RPBE on rescaled r2SCAN geometries run on Ru₂Al₃ (I4/mmm), one Ar atom captured by the Al monovacancy, energetically preferred site on the Al sublattice (remark: not checked against measurements; the small cell strains the interstitial, raising its energy) finished: log10 of the vacancy concentration per host atom required to trap 50% of the Ar at 100 °C = -71.3, log10 of the vacancy concentration per host atom required to trap 50% of the Ar at 400 °C = -39.9, log10 of the vacancy concentration per host atom required to trap 50% of the Ar at 800 °C = -25.3
RPBE on rescaled r2SCAN geometries run on OsAl (Pm3̄m), one Ar atom captured by the Os monovacancy (remark: not checked against measurements; the small cell strains the interstitial, raising its energy) finished: log10 of the vacancy concentration per host atom required to trap 50% of the Ar at 100 °C = -84.5, log10 of the vacancy concentration per host atom required to trap 50% of the Ar at 400 °C = -46.8, log10 of the vacancy concentration per host atom required to trap 50% of the Ar at 800 °C = -29.3
r2SCAN+rVV10 on rescaled r2SCAN geometries run on molybdenum mononitride (MoN) (Pnma), one Ar atom captured by the N monovacancy (remark: not checked against measurements; the small cell strains the interstitial, raising its energy) finished: log10 of the vacancy concentration per host atom required to trap 50% of the Ar at 100 °C = -56.9, log10 of the vacancy concentration per host atom required to trap 50% of the Ar at 400 °C = -31.5, log10 of the vacancy concentration per host atom required to trap 50% of the Ar at 800 °C = -19.7
DFT-r2SCAN run on iridium oxide (IrO₂) (P4₂/mnm), one Ar atom captured by the Ir monovacancy (remark: not checked against measurements) finished: log10 of the vacancy concentration per host atom required to trap 50% of the Ar at 100 °C = -61.8, log10 of the vacancy concentration per host atom required to trap 50% of the Ar at 400 °C = -34.6, log10 of the vacancy concentration per host atom required to trap 50% of the Ar at 800 °C = -22.0